{"formula": "periclase (MgO)", "case": "O vacancy next to the Mg vacancy, charge -1, spin 1/2, about C4v symmetry, nucleus: Mg with 5 O at 2.04 to 2.09 Å, with the most spin", "xc": "r2SCAN on HSE06 geometries", "remark": "the isotropic part lacks core polarization", "²⁵Mg isotropic hyperfine coupling constant [MHz]": -21.0, "magnesium-25 anisotropic HFCC b defined by A∥ = a_iso + 2b [MHz]": -2.22}